crystal, symmetry, theory, remark, result, measured
ordered Hf0.75Zr0.25PI, "P3m1, #156", PBE+D3(BJ), -, average high-frequency dielectric constant 11.60; long-wavelength refractive index n∞ averaged over polarisation directions 3.405, -
HfSiC2, "R3m, #160", GGA-PBE, doubtful, average high-frequency dielectric constant 11.88; long-wavelength refractive index n∞ averaged over polarisation directions 3.446, -
ordered Hf0.5Zr0.5SiO4, "Imm2, #44", GGA-PBEsol, -, average high-frequency dielectric constant 4.498; long-wavelength refractive index n∞ averaged over polarisation directions 2.121, -
NaCl, -, GGA-PBE, -, average high-frequency dielectric constant 2.517; long-wavelength refractive index n∞ averaged over polarisation directions 1.587; linear birefringence (e-ray index minus o-ray index) 0.000, "electronic permittivity 2.25 (table mostly at 300 K), refractive index 1.54 (rock salt, at 2000 nm)"
ZrSi2N4, Fd-3m, GGA-PBEsol, -, average high-frequency dielectric constant 7.586; long-wavelength refractive index n∞ averaged over polarisation directions 2.754; linear birefringence (e-ray index minus o-ray index) 0.000, -
ordered Hf0.5Ti0.5O2, "P321, #150", GGA-PBEsol, -, average high-frequency dielectric constant 2.789; long-wavelength refractive index n∞ averaged over polarisation directions 1.670; linear birefringence (e-ray index minus o-ray index) -0.004, "Hf0.5Ti0.5O2 (orthorhombic, Pbcn): refractive index 2.2 (film, at 550 nm, annealed, XPS Hf:Ti 0.38:0.62)"
Na8SeS3, Pm-3m, GGA-PBEsol, -, average high-frequency dielectric constant 3.659; long-wavelength refractive index n∞ averaged over polarisation directions 1.913; linear birefringence (e-ray index minus o-ray index) 0.000, -
Cd3F2Br2Cl2, "Fmmm, #69", r2SCAN meta-GGA, -, average high-frequency dielectric constant 2.859, -
ordered Ga0.75Al0.25P0.5As0.5, "Pm, #6", GGA-PBEsol, doubtful, average high-frequency dielectric constant 11.29, -
CdInGaSe4, "I-4, #82", GGA-PBE, doubtful, average high-frequency dielectric constant 7.718; long-wavelength refractive index n∞ averaged over polarisation directions 2.778, -
γ-Ge3N4, "Fd-3m, #227", GGA-PBEsol, -, average high-frequency dielectric constant 7.066, -
rocksalt CaSe, "Fm-3m, #225", GGA-PBEsol, -, average high-frequency dielectric constant 5.841; long-wavelength refractive index n∞ averaged over polarisation directions 2.417; linear birefringence (e-ray index minus o-ray index) 0.000, "electronic permittivity 5.04 (rock-salt), refractive index 2.274 (B1, at 589 nm)"
Ca4ClF7, "P-43m, #215", GGA-PBEsol, -, average high-frequency dielectric constant 2.468; long-wavelength refractive index n∞ averaged over polarisation directions 1.571; linear birefringence (e-ray index minus o-ray index) 0.000, -
SnF4, "I4/mmm, #139", PBE+D3(BJ), -, average high-frequency dielectric constant 2.450; long-wavelength refractive index n∞ averaged over polarisation directions 1.565; linear birefringence (e-ray index minus o-ray index) -0.003, -
NaLi2N3C3O3, "Cm, #8", GGA-PBE, -, average high-frequency dielectric constant 2.336; long-wavelength refractive index n∞ averaged over polarisation directions 1.528, -
defect chalcopyrite CdGa2Se4, -, r2SCAN meta-GGA, -, average high-frequency dielectric constant 6.545; long-wavelength refractive index n∞ averaged over polarisation directions 2.558, electronic permittivity 6.2 (along c)